Simulation summary

We ran rev-vdW-DF2 on an ordered monolayer of the phosphonic acid C12H27O3P (R-PO(OH)2 → RPO3H* + H*, R = dodecyl, H* on a surface anion) on clean monoclinic HfO<sub>2</sub>(-111) (molecular coverage 4.58 nm⁻², 2 per periodic cell) (remark: a proton has passed between the heads, so the equation gives their average form) and found that its number of tail bonds in the gauche conformation is 0 per cell, its avg. no. of bonds to substrate is 1.5 per molecule and its average distance from the adsorbate's O to the surface Hf atoms it is bonded to is 2.16 Å.
We ran optB88-vdW//rev-vdW-DF2 on the reaction AlCpCl* → Al(Cp)* + Cl* on Al-terminated γ-TiAl(110) (remark: the same calculation in rev-vdW-DF2 missed its lab check; the top lies below the separated reactants or products) and found that its forward activation barrier from the adsorbed reactant is 0.26 eV.
When the Ca + Mo system (two neutral atoms in free space) (for the lowest-energy unrestricted determinant found) is calculated with scalar-relativistic r²SCAN (remark: spin-contaminated, so the true ground state's may differ), the net number of unpaired electrons at 2 Å is 4, the net number of unpaired electrons at 2.2 Å is 4 and the net number of unpaired electrons at 2.4 Å is 4.
We ran r²SCAN with HSE06 band edges on iron at the copper position (Fe<sub>Cu</sub>) in cuprite Cu<sub>2</sub>O (remark: a further charge may be stable; this method missed its lab check) and found that its highest stable charge state is 1 e and its q<sub>min</sub> (lowest stable charge state) is 0.00 e.
We ran rev-vdW-DF2 on the reaction Ru(PhEt)(chd)* + O* → Ru(PhEt)* + cyclo[CH(O)CH2CH2CHCHCH]* on Ru(10-15) (PhEt: ethylbenzene, chd: 1,3-cyclohexadiene) (remark: this method missed its lab check; a bond is so stretched that an adsorbate may be little more than its pieces; the barrier may be far too high, as the path may not begin at the reactant's lowest pose; the path may not begin at the reactant's pose; DFT didn't follow the whole path) and found that its activation barrier from reactants adsorbed at infinite separation is 3.33 eV.
We ran PW6B95-D3(BJ)//ωB97X-D3(BJ) on the gas-phase abstraction Pt(MeCp)(CH3)3 + NH2 → Pt(MeCp)(CH2)(CH3)2 + NH3 (remark: the same calculation in ωB97M-V missed its lab check on transition metals' reaction enthalpies) and found that its heat of reaction ΔH at 298 K is -31.0 kJ/mol.
We ran HSE06 ΔSCF on r²SCAN+rVV10 geometries on a Cl atom (bonded to Zr of the surface; accepting an H bond from O) of reacted SiHCl3 (split into Cl2HSi (on O and Zr) and Cl (on Zr)) on hydroxylated m-ZrO<sub>2</sub>(-111) at a bridging OH coverage of 4.5 nm⁻² (θ = 0.75 nm⁻²) (remark: not checked against measurements; other products may be lower) and found that its Cl 2p3/2 core-level shift with respect to Si-bound Cl in gaseous SiHCl<sub>3</sub> is -3.50 eV.
We ran HSE06 on cation-deficient wurtzite Al<sub>0.67</sub>Sc<sub>0.33</sub>N with 2.08% of cation sites vacant to compensate Si on 6.25% of cation sites (σ = 0, monodomain, single SQS configuration, Al<sub>28</sub>Sc<sub>16</sub>Si<sub>3</sub>N<sub>48</sub>) (remark: not checked against measurements) and found that its piezoelectric stress coefficient e<sub>33</sub> is 2.38 C/m2, its piezoelectric stress coefficient e<sub>31</sub> is -0.62 C/m2, its piezoelectric stress coefficient e<sub>15</sub> is -0.30 C/m2 and its effective thin-film piezoelectric coefficient e<sub>31</sub>,f is -2.07 C/m2.
When gaseous Ir(N2) (name: (dinitrogen)iridium) is calculated with ωB97M-V//ωB97X-D3(BJ), the iridium 6s content of the orbital vacated by vertical electron removal is 51 %, the iridium 5d content of the orbital vacated by vertical electron removal is 47 % and the root-mean-square radius of the orbital emptied on vertical ionisation is 1.5 Å.
When gaseous SbOCl3 (name: trichlorooxoantimony) is calculated with ωB97M-V//ωB97X-D3(BJ), the Cl(3p) character of the attached electron's orbital at the anion's equilibrium geometry is 45 %, the Sb(5s) character of the attached electron's orbital at the anion's equilibrium geometry is 25 %, the O(2p) character of the attached electron's orbital at the anion's equilibrium geometry is 14 %, the Sb(5p) character of the attached electron's orbital at the anion's equilibrium geometry is 11 % and the rms radius of the added electron's orbital at the anion equilibrium geometry is 2.3 Å.
We ran r²SCAN-D4//ωB97X-D3(BJ) on the gas-phase dissociation Hthd → thd + H (parent molecule: 2,2,6,6-tetramethyl-3,5-heptanedione (enol), thd: the neutral radical of the 2,2,6,6-tetramethyl-3,5-heptanedionato ligand) (remark: not checked against measurements) and found that its dissociation energy at 0 K is 4.06 eV.
When an O atom (bonded to 3 In and 1 Zn; 3.33 Å from the defect) at interstitial H (charge -1; as a hydroxyl; nearest metals In at 2.6 Å, In at 2.6 Å, Ga at 2.7 Å, Zn at 2.8 Å and In at 3.1 Å) in amorphous InGaZnO_x (In/Ga/Zn molar ratio 3/1/2) is calculated with HSE06 on r²SCAN geometries (remark: such values missed their lab check; a learned potential made the glass; it may ionize in a larger cell; metals trap two of the electrons, and in HSE06 such forms are almost never as stable as charge +1), the ¹⁷O quadrupolar coupling constant C_Q is -1.65 MHz.